Computed values

- InGaZnO$_{4}$ (amorphous, bare surface), N atom (bonded to 3 Si, and to Zn of the surface) of intact adsorbed trisilylamine, adsorbed at an areal density of 0.86/nm²: PBEsol ΔSCF on r2SCAN+rVV10 geometries (remark: not checked against measurements; one small patch, and a learned potential made the glass; at best metastable, as a reacted form is lower) N 1s binding energy shift relative to N bonded to 3 Si in gas-phase SiH$_{3}$(NSi$_{2}$H$_{6}$) -0.34 eV
- Pt in Fm$\bar{3}$m, no. 225, copper on a platinum site at a coherent twin boundary (CTB) on (111): DFT (r2SCAN) (remark: this method missed its lab check) change in fault energy per 1% of sites, estimated for a dilute random solid solution -1.2 mJ/m²
- the reaction Ru(PhEt)* → Ru* + PhEt* on Ru(10-11), PhEt: ethylbenzene: optB88-vdW//rev-vdW-DF2 (remark: the same calculation in rev-vdW-DF2 missed its lab check; close to its periodic image, so may depend on the cell's size; DFT didn't follow the whole path) E$_{a}$ from the adsorbed reactant 1.09 eV
- transition state for diffusion of F into the Si-terminated C54-TiSi2(111) surface, axes a < b < c, 1.5 F atoms/nm², between its most stable site on the surface and that up to 2.15 Å deep: rev-vdW-DF2 (remark: the clean surface is partly reconstructed) lower transverse-mode frequency of fluorine in the rigid-lattice approximation 323 cm⁻¹, higher of the two F vibrational frequencies perpendicular to the path (host atoms fixed) 468 cm⁻¹
- Zn(C$_{2}$H$_{5}$)$_{2}$F(a) → Zn(C$_{2}$H$_{5}$)F(a) + C$_{2}$H$_{5}$(a) on the tungsten (110) surface: RPBE//rev-vdW-DF2 (remark: this method puts whole depositions too far uphill; an adsorbate has partly split) reaction energy relative to isolated adsorbed species, without coadsorbate interactions -0.95 eV
- an extra O atom in amorphous Ta4N5, in one cell, at the highest saddle of the easiest endless path, with nearby atoms Ta 1.99, Ta 2.04, Ta 2.18, Ta 2.34 Å away: DFT (r2SCAN) (remark: a learned potential made the glass) imaginary vibrational frequency of O in the fixed host (lowest of three modes) 200 cm⁻¹, ν$_{2}$ of O (fixed host, ν$_{1}$ ≤ ν$_{2}$ ≤ ν$_{3}$) 488 cm⁻¹, O vib. freq. (highest of 3, fixed host) 728 cm⁻¹
- Heusler CuAuZn2 in Fm-3m, r2SCAN structure: LAK + Boltzmann transport with a constant mean free path (remark: not checked against measurements; the lattice has imaginary phonons at 295 K in one or more functionals) orbital contribution to the transverse MR ratio (3-axis avg., B·λ = 100 T·nm) 0.47 %, orbital contribution to the transverse MR ratio (3-axis avg., B·λ = 1000 T·nm) 17 %, orbital magnetoresistance with field parallel to current (average of three axes, B times mean free path = 100 T nm) 0.20 %, orbital magnetoresistance with field parallel to current (average of three axes, B times mean free path = 1000 T nm) 8.3 %
- the gas-phase dissociative electron attachment e⁻ + TaCl5 → TaCl4⁻ + Cl: PBE0-D3(BJ)//ωB97X-D3(BJ) (remark: not checked against measurements; a ground state's spin is unsure) E$_{th}$ (thermochemical, 0 K) 1.84 eV